{"formula": "the gas-phase reaction CH3CH2SH + cyclo[OSiH2OSiH2] → CH3CH2SSiH2OSiH2OH", "case": "second reactant: a molecular model of a siloxane ring of two Si; surface modeled: silica", "xc": "transition-state theory with Eckart tunneling on ωB97M-V//ωB97X-D3(BJ)", "remark": "not checked against measurements", "log10 of the bimolecular rate constant in cm³/(molecule·s) at 100 °C (high-pressure limit)": -26.1, "log10 of the bimolecular rate constant in cm³/(molecule·s) at 200 °C (high-pressure limit)": -23.7, "log10 of the bimolecular rate constant in cm³/(molecule·s) at 300 °C (high-pressure limit)": -22.1, "log10 of the bimolecular rate constant in cm³/(molecule·s) at 400 °C (high-pressure limit)": -20.9}
{"formula": "gas-phase oxidative addition Ir(acac)(cod) + H2O → IrH(acac)(cod)(OH)", "case": "acac: acetylacetonate, cod: 1,5-cyclooctadiene", "xc": "transition-state theory with Eckart tunneling on PBE0-D3(BJ)//ωB97X-D3(BJ)", "remark": "the same calculation in ωB97M-V missed its lab check on rates; may be far slower at low pressure", "log10 of the bimolecular rate constant in cm³/(molecule·s) at 100 °C (high-pressure limit)": -32.6, "log10 of the bimolecular rate constant in cm³/(molecule·s) at 200 °C (high-pressure limit)": -28.6, "log10 of the bimolecular rate constant in cm³/(molecule·s) at 300 °C (high-pressure limit)": -25.9, "log10 of the bimolecular rate constant in cm³/(molecule·s) at 400 °C (high-pressure limit)": -24.0}
{"formula": "gas-phase protolysis Rh(acac)(cod) + N2H4 → Rh(NH2NH)(cod) + Hacac", "case": "Hacac: acetylacetone (enol), acac: acetylacetonate, cod: 1,5-cyclooctadiene", "xc": "transition-state theory with Eckart tunneling on PBE0-D3(BJ)//ωB97X-D3(BJ)", "remark": "the same calculation in ωB97M-V missed its lab check on rates", "log10 of the bimolecular rate constant in cm³/(molecule·s) at 100 °C (high-pressure limit)": -23.2, "log10 of the bimolecular rate constant in cm³/(molecule·s) at 200 °C (high-pressure limit)": -21.4, "log10 of the bimolecular rate constant in cm³/(molecule·s) at 300 °C (high-pressure limit)": -20.2, "log10 of the bimolecular rate constant in cm³/(molecule·s) at 400 °C (high-pressure limit)": -19.3}
{"formula": "protolytic elimination of HBr from TiBr4 + CH3OH to form Ti(CH3O)Br3 in the gas phase", "xc": "transition-state theory with Eckart tunneling on PW6B95-D3(BJ)//ωB97X-D3(BJ)", "remark": "the same calculation in ωB97M-V missed its lab check on rates", "log10 of the bimolecular rate constant in cm³/(molecule·s) at 100 °C (high-pressure limit)": -17.2, "log10 of the bimolecular rate constant in cm³/(molecule·s) at 200 °C (high-pressure limit)": -16.4, "log10 of the bimolecular rate constant in cm³/(molecule·s) at 300 °C (high-pressure limit)": -15.9, "log10 of the bimolecular rate constant in cm³/(molecule·s) at 400 °C (high-pressure limit)": -15.5}
{"formula": "gas-phase reaction between MoOCl3 and H2O yielding the addition product Mo(OH)2Cl3", "xc": "transition-state theory with Eckart tunneling on r²SCAN-D4//ωB97X-D3(BJ)", "remark": "not checked against measurements; may be far slower at low pressure", "log10 of the bimolecular rate constant in cm³/(molecule·s) at 100 °C (high-pressure limit)": -21.9, "log10 of the bimolecular rate constant in cm³/(molecule·s) at 200 °C (high-pressure limit)": -20.3, "log10 of the bimolecular rate constant in cm³/(molecule·s) at 300 °C (high-pressure limit)": -19.2, "log10 of the bimolecular rate constant in cm³/(molecule·s) at 400 °C (high-pressure limit)": -18.4}
{"formula": "gas-phase reaction Si(CH3)3(OCH3) + Si(OH)(OSiH3)3 → Si(CH3)3(OSi(OSiH3)3) + CH3OH", "case": "second reactant: a molecular model of a lone silanol; surface modeled: silica", "xc": "transition-state theory with Eckart tunneling on PW6B95-D3(BJ)//ωB97X-D3(BJ)", "remark": "not checked against measurements", "log10 of the bimolecular rate constant in cm³/(molecule·s) at 100 °C (high-pressure limit)": -30.3, "log10 of the bimolecular rate constant in cm³/(molecule·s) at 200 °C (high-pressure limit)": -27.6, "log10 of the bimolecular rate constant in cm³/(molecule·s) at 300 °C (high-pressure limit)": -25.8, "log10 of the bimolecular rate constant in cm³/(molecule·s) at 400 °C (high-pressure limit)": -24.6}
{"formula": "exchange reaction RuF5(g) + Si2H6(g) → RuHF4(g) + SiH3SiH2F(g)", "xc": "transition-state theory with Eckart tunneling on r²SCAN-D4//ωB97X-D3(BJ)", "remark": "not checked against measurements; in ωB97M-V at 300 °C it's limited by collisions, so only an upper bound; overstated, as the saddle lies below the reactants", "log10 of the bimolecular rate constant in cm³/(molecule·s) at 100 °C (high-pressure limit)": -9.5, "log10 of the bimolecular rate constant in cm³/(molecule·s) at 200 °C (high-pressure limit)": -9.5, "log10 of the bimolecular rate constant in cm³/(molecule·s) at 300 °C (high-pressure limit)": -9.7, "log10 of the bimolecular rate constant in cm³/(molecule·s) at 400 °C (high-pressure limit)": -10.1}
{"formula": "the gas-phase protolysis SiH3N(CH3)2 + HCOOH → SiH2(N(CH3)2)(OCHO) + H2", "xc": "transition-state theory with Eckart tunneling on PW6B95-D3(BJ)//ωB97X-D3(BJ)", "remark": "the same calculation in ωB97M-V missed its lab check on rates", "log10 of the bimolecular rate constant in cm³/(molecule·s) at 100 °C (high-pressure limit)": -26.6, "log10 of the bimolecular rate constant in cm³/(molecule·s) at 200 °C (high-pressure limit)": -24.2, "log10 of the bimolecular rate constant in cm³/(molecule·s) at 300 °C (high-pressure limit)": -22.6, "log10 of the bimolecular rate constant in cm³/(molecule·s) at 400 °C (high-pressure limit)": -21.5}
{"formula": "the gas-phase abstraction Si(CH3)4 + OH → Si(CH2)(CH3)3 + H2O", "xc": "transition-state theory with Eckart tunneling on ωB97M-V//ωB97X-D3(BJ)", "log10 of the bimolecular rate constant in cm³/(molecule·s) at 100 °C (high-pressure limit)": -12.1, "log10 of the bimolecular rate constant in cm³/(molecule·s) at 200 °C (high-pressure limit)": -12.1, "log10 of the bimolecular rate constant in cm³/(molecule·s) at 300 °C (high-pressure limit)": -12.0, "log10 of the bimolecular rate constant in cm³/(molecule·s) at 400 °C (high-pressure limit)": -11.9}
{"formula": "gas-phase reaction MoF6 + Si(NH2)(OSiH3)3 → Mo(NHSi(OSiH3)3)F5 + HF", "case": "second reactant: a molecular model of an amino group on oxide; surface modeled: silicon oxynitride", "xc": "transition-state theory with Eckart tunneling on r²SCAN-D4//ωB97X-D3(BJ)", "remark": "not checked against measurements", "log10 of the bimolecular rate constant in cm³/(molecule·s) at 100 °C (high-pressure limit)": -25.6, "log10 of the bimolecular rate constant in cm³/(molecule·s) at 200 °C (high-pressure limit)": -23.7, "log10 of the bimolecular rate constant in cm³/(molecule·s) at 300 °C (high-pressure limit)": -22.5, "log10 of the bimolecular rate constant in cm³/(molecule·s) at 400 °C (high-pressure limit)": -21.6}
{"formula": "the gas-phase ligand exchange ZrF4 + SiH2Cl2 → ZrClF3 + SiH2ClF", "xc": "transition-state theory with Eckart tunneling on CCSD(T)//ωB97X-D3(BJ)", "remark": "not checked against measurements; its basis overbinds saddles with such heavy atoms, so the barrier is probably too low", "log10 of the bimolecular rate constant in cm³/(molecule·s) at 100 °C (high-pressure limit)": -18.9, "log10 of the bimolecular rate constant in cm³/(molecule·s) at 200 °C (high-pressure limit)": -18.0, "log10 of the bimolecular rate constant in cm³/(molecule·s) at 300 °C (high-pressure limit)": -17.3, "log10 of the bimolecular rate constant in cm³/(molecule·s) at 400 °C (high-pressure limit)": -16.8}
{"formula": "H + ReF6 → HF + ReF5 (abstraction, gas phase)", "xc": "transition-state theory with Eckart tunneling on r²SCAN-D4//ωB97X-D3(BJ)", "remark": "not checked against measurements; strong spin-orbit coupling is left out", "log10 of the bimolecular rate constant in cm³/(molecule·s) at 100 °C (high-pressure limit)": -10.3, "log10 of the bimolecular rate constant in cm³/(molecule·s) at 200 °C (high-pressure limit)": -10.2, "log10 of the bimolecular rate constant in cm³/(molecule·s) at 300 °C (high-pressure limit)": -10.1, "log10 of the bimolecular rate constant in cm³/(molecule·s) at 400 °C (high-pressure limit)": -10.1}
{"formula": "gas-phase NH3 activation by PtCl2(CO) through oxidative addition to yield PtH(NH2)Cl2(CO)", "xc": "transition-state theory with Eckart tunneling on r²SCAN-D4//ωB97X-D3(BJ)", "remark": "the same calculation in ωB97M-V missed its lab check on rates; may be far slower at low pressure; the pair may be trapped as a complex", "log10 of the bimolecular rate constant in cm³/(molecule·s) at 100 °C (high-pressure limit)": -17.9, "log10 of the bimolecular rate constant in cm³/(molecule·s) at 200 °C (high-pressure limit)": -17.0, "log10 of the bimolecular rate constant in cm³/(molecule·s) at 300 °C (high-pressure limit)": -16.4, "log10 of the bimolecular rate constant in cm³/(molecule·s) at 400 °C (high-pressure limit)": -15.9}
{"formula": "the gas-phase ligand exchange GaF3 + SiH2Cl2 → GaHF2 + SiHCl2F", "xc": "transition-state theory with Eckart tunneling on PBE0-D3(BJ)//ωB97X-D3(BJ)", "remark": "not checked against measurements", "log10 of the bimolecular rate constant in cm³/(molecule·s) at 100 °C (high-pressure limit)": -15.1, "log10 of the bimolecular rate constant in cm³/(molecule·s) at 200 °C (high-pressure limit)": -14.9, "log10 of the bimolecular rate constant in cm³/(molecule·s) at 300 °C (high-pressure limit)": -14.8, "log10 of the bimolecular rate constant in cm³/(molecule·s) at 400 °C (high-pressure limit)": -14.7}
{"formula": "the gas-phase oxidative addition Ni(CO)3 + Si2H6 → Ni(SiH3)2(CO)3", "xc": "transition-state theory with Eckart tunneling on r²SCAN-D4//ωB97X-D3(BJ)", "remark": "the same calculation in ωB97M-V missed its lab check on rates; may be far slower at low pressure", "log10 of the bimolecular rate constant in cm³/(molecule·s) at 100 °C (high-pressure limit)": -14.4, "log10 of the bimolecular rate constant in cm³/(molecule·s) at 200 °C (high-pressure limit)": -14.3, "log10 of the bimolecular rate constant in cm³/(molecule·s) at 300 °C (high-pressure limit)": -14.2, "log10 of the bimolecular rate constant in cm³/(molecule·s) at 400 °C (high-pressure limit)": -14.1}
{"formula": "gas-phase protolysis MoOCl4 + (CH3)3CNH2 → MoO((CH3)3CNH)Cl3 + HCl", "xc": "transition-state theory with Eckart tunneling on r²SCAN-D4//ωB97X-D3(BJ)", "remark": "the same calculation in ωB97M-V missed its lab check on rates", "log10 of the bimolecular rate constant in cm³/(molecule·s) at 100 °C (high-pressure limit)": -18.2, "log10 of the bimolecular rate constant in cm³/(molecule·s) at 200 °C (high-pressure limit)": -17.6, "log10 of the bimolecular rate constant in cm³/(molecule·s) at 300 °C (high-pressure limit)": -17.2, "log10 of the bimolecular rate constant in cm³/(molecule·s) at 400 °C (high-pressure limit)": -16.9}